DFT results

DFT-PBEsol run on Sn₂Si₂Ge₃C [#35] finished: density of states within about 0.4 eV of the Fermi level = 0.210 states/eV per atom, shear modulus (Hill average) = 35.13 GPa, Young's modulus (Hill average) = 91.60 GPa, highest zone-centre vibration of the computed cell = 565.6 cm⁻¹, Poisson's ratio (Hill average) = 0.304, Vickers hardness (empirical estimate) = 5.305 GPa
r2SCAN+rVV10 run on Mg2InHf3Ir6 [Immm] finished: density of states within about 0.4 eV of the Fermi level = 0.240 states/eV per atom
LDA (VWN) run on NbLuSe₄ [#15] finished: density of states within about 0.4 eV of the Fermi level = 0.155 states/eV per atom
revTPSS run on alpha-Sn [Fd-3m] finished: density of states within about 0.4 eV of the Fermi level = 0.079 states/eV per atom
HSE06+D3(BJ) run on Ag₂BrCl₃ [#6] finished: density of states within about 0.4 eV of the Fermi level = 0.519 states/eV per atom
SOGGA run on SrZnCdGeSi [C2] finished: density of states within about 0.4 eV of the Fermi level = 0.277 states/eV per atom
DFT (LDA) run on Ti₂Ge [#140] finished: density of states within about 0.4 eV of the Fermi level = 0.650 states/eV per atom
DFT-r2SCAN run on ZnPt₂ScLa [#22] finished: density of states within about 0.4 eV of the Fermi level = 0.657 states/eV per atom
DFT-PBEsol run on HgZnPt₂Hf₂ [#2] finished: density of states within about 0.4 eV of the Fermi level = 0.410 states/eV per atom, highest zone-centre vibration of the computed cell = 203.6 cm⁻¹
DFT-PBEsol run on VZr₃Hf₂N₆ [#189] finished: density of states within about 0.4 eV of the Fermi level = 0.382 states/eV per atom, spin polarisation near the Fermi level = 6.19 %, shear modulus (Hill average) = 152.6 GPa, Young's modulus (Hill average) = 384.3 GPa, elastic constant C11 = 505.1 GPa, elastic constant C12 = 156.6 GPa
DFT-HSE06 run on Sn₅GeSi₃C₃ [#8], +2% biaxial strain in the (010) plane, other dimensions held finished: density of states within about 0.4 eV of the Fermi level = 0.061 states/eV per atom, energy relative to the unstrained cell = 11.12 meV/atom, mean in-plane stress, positive in tension = 4.179 GPa
DFT-r2SCAN run on In₂Ba₆ON [#225] finished: density of states within about 0.4 eV of the Fermi level = 0.834 states/eV per atom, highest zone-centre vibration of the computed cell = 284.6 cm⁻¹
HSE03 run on Ni₂SmP₂ [#69], +2% biaxial strain in the (001) plane finished: density of states within about 0.4 eV of the Fermi level = 0.423 states/eV per atom, largest spin moment on one atom = 5.199 μB
DFT-r2SCAN run on AgZnY₆ [#139] finished: density of states within about 0.4 eV of the Fermi level = 1.288 states/eV per atom, highest zone-centre vibration of the computed cell = 150.3 cm⁻¹, energy of mixing from Y3Zn and Y3Ag in the P4/mmm structure = 3.532 meV/atom
SCAN run on AuPdNb₆ [#200] finished: density of states within about 0.4 eV of the Fermi level = 1.084 states/eV per atom
optPBE-vdW run on LuScBiTe [P1] finished: density of states within about 0.4 eV of the Fermi level = 0.589 states/eV per atom, energy of mixing from Sc2BiTe and Lu2BiTe in the R-3m structure = -0.484 meV/atom